DFT results

LDA predicts that NbVO4 (Imm2) has a magnetization M of 0.32 μB/atom. PBE+U predicts that Cr7BaO12 (Im-3) has a magnetization M of 1.00 μB/atom.